With r2SCAN molecular dynamics, we obtain for one impact of a neutral 25 eV Ar atom on α-cristobalite SiO2(101) with 4.9 Si-H per nm² (incident along the normal, aimed at a point 0.1 Å from the highest Si atom, on a line that passes 0.68 Å from H 1.3 Å above the top and 0.10 Å from Si at the top, slab at 0 K) (remark: not checked against measurements; one trajectory, not a mean) a final polar angle of the scattered Ar atom relative to the surface normal of 22 ° and a scattering angle of reflected Ar relative to the incident direction of 158 °.
Calculations on a Sr-on-La substitution next to an Y-on-La substitution in A-type lanthanum sesquioxide (charge 0, spin 1/2, about C1 symmetry, nucleus: O with 1 Y at 2.24 Å, 1 Sr at 2.45 Å, 2 La at 2.45 to 2.68 Å and 1 O at 2.49 Å, 2.49 Å from the atom with the most spin) with HSE06 (remark: a lower, rearranged state exists) yield a site-projected net spin of p character (PAW sphere) of 0.328 electrons.
With r2SCAN on r2SCAN+rVV10 geometries, we obtain for one CH4 molecule in amorphous As2Se3 (at one cell's bottleneck, centred 1.76 Å from the nearest atom of the undisturbed glass, closest contact H to As 2.49 Å) (remark: not checked against measurements; a learned potential made the glass; one of the path's saddles is unconfirmed, so the barrier may be too low; a lower path may be missing) an overall permeation barrier along the optimal minimum-energy path (MEP) through the glass, referenced to the isolated gas species of 1.39 eV and an activation energy for diffusion, from the most stable site to the top of the easiest path through the glass of 1.16 eV.
With DD-PBE0 on HSE06 geometries, we obtain for C on the Si site next to a N-on-C substitution in 3C-carborundum (F-43m, cubic) (3C polytype, charge 0, spin 1/2, about C3v symmetry, nucleus: C with 1 C at 1.56 Å and 3 Si at 1.91 to 1.94 Å, 1.56 Å from the atom with the most spin, mean of 3 alike) an isotropic ¹³C hyperfine coupling constant of -11.0 MHz, a dipolar part of the ¹³C hyperfine interaction, (A∥ − A_iso)/2 of 0.99 MHz and a spin density integrated over the atom's Voronoi cell of 0.012 electrons.
Calculations on a Si-on-Hf substitution in hafnium(IV) oxide (Pca2_1, orthorhombic) (net spin 1 μB at charge +1 and 0 μB at charge 0) with DD-r2SCAN yield a ΔQ in the one-dimensional configuration coordinate diagram (+1/0) of 4.44 amu^½ Å and a maximum displacement of any atom between the q = +1 and q = 0 geometries of 0.37 Å.
With PBEsol, we obtain for rock salt GaN with Li on 8.33% of the cation sites and Ti on 16.7% of the cation sites (stress-free, one quasi-random Ga36Ti8Li4N48 cell) (remark: the same calculation in r2SCAN+rVV10 missed its lab check) an energy difference from the wurtzite phase, E − E_wurtzite of 475.3 meV per formula unit.
Calculations on the gas-phase protolysis PtF6 + CH3C(O)OH → Pt(CH3C(O)O)F5 + HF with PW6B95-D3(BJ)//ωB97X-D3(BJ) (remark: the same calculation in ωB97M-V missed its lab check on activation energies; strong spin-orbit coupling is left out) yield a transition-state enthalpy relative to the separated reactants at 298 K for the triplet pathway of -2.7 kJ/mol.
With r2SCAN-D4//ωB97X-D3(BJ), we obtain for an intermediate of the gas-phase ligand exchange Sc(acac)3 + BH3 → ScH(acac)2 + BH2OC(CH3)(CHC(CH3)(O)) (singlet, with both the old and the new bonds; acac: acetylacetonate) (remark: not checked against measurements) an enthalpy change from the free reactants at 298 K of -96.4 kJ/mol.